Computed values

L12 TiCo$_{3}$ (space group Pm$\bar{3}$m), iridium substitutional on cobalt (Ir$_\text{Co}$), substituted fraction x = 1/24 by PBEsol+DMFT -> largest lasting moment of a d shell in the paramagnet 0.348 μB, largest instantaneous moment of a d shell 1.615 μB
Al$_{4}$P$_{2}$AsSb(11$\bar{2}$0) surface (space group P3m1), 6.0 Å slab by HSE06 hybrid DFT -> calculated band gap 1.33 eV
LiNbO3-type zinc metatitanate (space group R3c), indium substitutional on titanium (In$_\text{Ti}$), substituted fraction x = 1/14 by r2SCAN meta-GGA -> lattice constant a 5.099 Å, lattice constant c 13.81 Å, mean distance from the doped site to its 3 nearest neighbours 2.083 Å, change in volume per atom 1.023 %
LaZnPO (space group P4/nmm) by AM05 -> calculated smallest direct gap 0.712 eV; vs lab value: band gap = 1.5 eV (approximate)
TaVFe$_{4}$ (space group F$\bar{4}$3m), nickel substitutional on iron (Ni$_\text{Fe}$), substituted fraction x = 1/16 by PET-OMat-S (machine-learned potential) -> substitution energy 0.05 eV
Ni6AuAg3InSn (space group P3m1) by LAK (remark: doubtful: it includes the strain energy of another functional's geometry) -> energy of mixing from Ni6AuAg3In2 and Ni6AuAg3Sn2 in the P3m1 structure -9.116 meV/atom
Ba4Te2PS7 (space group Cm), middle pair by PBEsol+D3(BJ) -> calculated widest gap near the Fermi level 1.296 eV, calculated gap between filled and empty levels 1.296 eV
Y$_{2}$GaTe (space group R$\bar{3}$m) by DFT (PBEsol) -> formation energy -1.00 eV per atom
NiAsS (nickel arsenic sulfide) (space group Pca2$_{1}$), (010) face, 16.8 Å slab by MACE-MPA-0 (machine-learned potential) -> surface energy 0.66 J/m²
TaMoS$_{2}$Te$_{2}$ (space group Pm) by DFT-LDA -> density of states within about 0.4 eV of the Fermi level 0.569 states/eV per atom
TlInSe, (100) film, with a thickness of about 11 Å, orientation given in the ordered crystal's own axes by v2-sregTM -> density of states within about 0.2 eV of the Fermi level 0.136 states/eV per atom
Ra$_{2}$Sn(111) surface (space group Fm$\bar{3}$m), 9.8 Å slab by r2SCAN meta-GGA -> electron affinity 1.91 eV
NbPtAg$_{4}$ (space group P2/m) by HSE06 hybrid DFT -> volume 17.0 Å³ per atom
Ni2In3 (space group P-3m1), Y substituting for In (6-fold site), 11.1% Y by HSE06 hybrid DFT -> density of states within about 0.4 eV of the Fermi level 0.283 states/eV per atom
Sr$_{3}$Rh$_{4}$Zn$_{2}$, (001) film, with a thickness of about 8 Å, orientation given in the ordered crystal's own axes by DFT (PBEsol) -> work function 2.95 eV
Pd$_{8}$Sn(110) surface (space group I4/mmm), 11.7 Å slab by vdW-DF-C09 -> surface energy 2.13 J/m²